[PBEsol on r2SCAN geometries] Ni3Si in Pm-3m, Sc dissolved, chemical-potential range limited by precipitation of the pure elements or by vacancies forming spontaneously, without other compounds as competing phases (remark: the same calculation in r2SCAN missed its lab check; this route is in doubt): equilibrium activation energy Q for diffusion via Ni vacancies in the Ni-rich limit, measured from its lowest-energy site = 4.31 eV, equilibrium Ea for Ni-vacancy-assisted diffusion from the ground-state site, Si-rich = 1.83 eV